Within LDA on r2SCAN+rVV10 geometries, a free-standing (110) slab of monoclinic (P21/c) ZrO2 with 8 cation layers (3 HF(ads) per side per cell, cell area 39 Å²) (remark: not checked against measurements) is found to have a surface energy γ (mean of both faces, relative to the crystal and free HF at 0 K) of -1.10 J/m², an energy above the monoclinic bulk (space group P21/c), with HF referenced to the free molecule at 0 K of -330.2 meV per cation and an E_ads per HF on the clean slab (negative if exothermic) of -2.134 eV.